| Crystal | Symmetry | System | Functional | Remark | Result | experiment |
|---|---|---|---|---|---|---|
| Ga1 Os1 (110) | Pm-3m | - | r²SCAN | - | surface energy 1.87 J/m² | - |
| Gd4Mo4O11 | Pbam | - | r²SCAN | the magnetic order is undecided | largest atomic moment 6.86 μB; magnetisation 0.00 T; lead of parallel spins over the best other order -4 meV per magnetic atom | - |
| antifluorite potassium monoxide | - | - | r²SCAN | - | calculated least direct gap 2.76 eV | - |
| Cd1 Hg1 S2 | P3m1 | - | r²SCAN | - | electronic permittivity by r2SCAN 7.25 | - |
| Ba2 O6 Pr1 Sb1 (02-21) | R-3 | - | r²SCAN | may be polar | surface energy 1.35 J/m² | - |
| Nb2 O8 Ti1 Zn1 | C2/c | gap: G0W0 | G₀W₀@r2SCAN | - | calculated least direct gap by G0W0, before the exciton 4.78 eV | - |
| Ba2 Pd3 (021) | Cmce | - | r²SCAN | - | work function 1.95 eV | - |
| SrBON | P21/c | - | r²SCAN | - | density 4.17 g/cm³; energy above competing phases 0 meV/atom; cohesive energy 6.08 eV/atom | - |
| C1 N2 Ti3 | P-3m1 | - | r²SCAN | - | density 5.24 g/cm³; energy above competing phases 11 meV/atom; cohesive energy 6.85 eV/atom; states at Fermi level 0.36 per eV per atom | - |
| N1 Zr4 (100) | P2/m | - | r²SCAN | - | surface energy 1.90 J/m² | - |
| Al3 In1 Te4 | Cm | - | HSEsol | - | electronic permittivity 7.61; lowest optical vibration at Γ 15 cm⁻¹; highest vibration at Γ, with the longitudinal shift 441 cm⁻¹ | - |
| Tm2CuO4 | P21/c | - | r2SCAN+U | - | bulk modulus 170 GPa | - |
| delafossite palladium cobalt oxide | - | - | r²SCAN | - | volume 10.2 Å³ per atom | - |
| Ca2 Ge1 Pd3 | R-3m | - | r²SCAN | - | spin polarisation of the current, negative for the minority spin 0.00 %; lowest plasma frequency of any direction 3.44 eV; highest plasma frequency of any direction 5.33 eV; resistivity times mean free path 21.0 10⁻¹⁶ Ω m²; resistivity times mean free path, along the best axis 13.9 10⁻¹⁶ Ω m²; resistivity times mean free path, along the worst axis 28.3 10⁻¹⁶ Ω m² | - |
| B1 Sc4 Se3 (01-15) | R-3m | - | r²SCAN | - | surface energy 0.57 J/m² | - |
| Pt7In | Fm-3m | (110) surface | r²SCAN | - | work function 4.98 eV | - |
| LiZnF3 | R3c | - | r²SCAN | - | shear modulus 38 GPa; Young's modulus 99 GPa | - |
| Al4 Co1 Pt2 | R-3m | - | r²SCAN | - | mean absorption of a small sphere in water from 400 to 700 nm 23.2 μm² per μm³ | - |
| SrCaCd | P4/nmm | - | r²SCAN | - | resistivity at 300 K of a square wire 8 nm wide in r2SCAN, with any correction for spin-orbit coupling 29.6 μΩ cm; Drude lifetime of the electrons at 300 K in r2SCAN, with any correction for spin-orbit coupling 13.2 fs; phonon-limited resistivity at 77 K by Ziman's formula in r2SCAN, with any correction for spin-orbit coupling 4.63 μΩ cm; plasma energy in r2SCAN, with any correction for spin-orbit coupling 4.20 eV; rise of the phonon-limited resistivity with temperature at 300 K in r2SCAN, with any correction for spin-orbit coupling 0.342 % per K; ratio of the highest to the lowest resistivity by direction in r2SCAN, with any correction for spin-orbit coupling 1.07 | - |
| Ta3AlC4 | Pm-3m | - | r²SCAN | - | formation energy -0.46 eV per atom | - |
| N3 Sc1 Y2 | C2/m | - | B3LYP | - | static dielectric constant 89.9 | - |
| CuAl5S8 | P-42m | - | HSE | - | lattice thermal conductivity in its best direction at 300 K by the Boltzmann equation in HSE06 8.29 W/(m K) | - |
| Bi1 Te3 Y1 | R3m | - | r2SCAN+rVV10 | - | shear modulus 20 GPa; Young's modulus 48 GPa | - |
| Ca3 Ga2 P4 | C2/c | - | HSE | - | lattice thermal conductivity along a at 300 K by the Boltzmann equation in HSE06 2.01 W/(m K); lattice thermal conductivity along b at 300 K by the Boltzmann equation in HSE06 2.14 W/(m K); lattice thermal conductivity along c at 300 K by the Boltzmann equation in HSE06 1.76 W/(m K); free path beyond which half of the heat is carried at 300 K by the Boltzmann equation in HSE06 25.5 nm; mean lattice thermal conductivity with one isotope of each element at 300 K by the Boltzmann equation in HSE06 1.98 W/(m K); share of the heat-carrying phonons' scattering that is by four-phonon collisions at 300 K by the Boltzmann equation in HSE06 14.8 % | - |
| Li4 Nb1 O12 Ta3 (10-17) | R3 | - | r²SCAN | - | surface energy 1.32 J/m² | - |
| Cu1 Si1 Ta1 | Pnma | - | r²SCAN | - | bulk modulus 207 GPa | - |
| Na1 S2 Sm1 | R-3m | - | HSEsol | 4f moments left out | magnetic moment 0.00 μB per atom | - |
| Ba1 P3 Pd5 | Cmcm | - | r²SCAN | - | calculated band gap 0.00 eV | - |
| Li2TiTeO6 | Pnn2 | - | r2SCAN with independent particles and HSE06's gap | - | Abbe number 29.6; spread of the onset of absorption between polarisations 0.17 eV; electronic permittivity by independent particles 3.88; limiting solar efficiency of a film 500 nm thick 0.0 %; absorption coefficient at 589 nm 0.00 per μm | - |
| As3 F1 Mg5 O12 | P6<sub>3</sub>/m | - | r²SCAN | - | formation energy -2.29 eV per atom | - |
| 2H-CuAlO2 | P63/mmc | - | Boltzmann equation in r2SCAN | - | share of the lattice thermal conductivity that is tunnelling between modes at 300 K by the Boltzmann equation in r2SCAN 0.00 %; ratio of the best direction's lattice thermal conductivity to the worst's at 300 K by the Boltzmann equation in r2SCAN 1.44; lattice thermal conductivity in its worst direction at 300 K by the Boltzmann equation in r2SCAN 55.53 W/(m K); mean width of the phonons, as a share of their frequency, at 300 K by the Boltzmann equation in r2SCAN 1.40 %; mean lattice thermal conductivity in r2SCAN at 300 K 63.7 W/(m K) | CuAlO2 (delafossite, R-3m): thermal conductivity 3.5 W/(m K) (298 K) |
| Ti2GaGe3 | Amm2 | (110) surface | r²SCAN | - | surface energy 1.35 J/m² | - |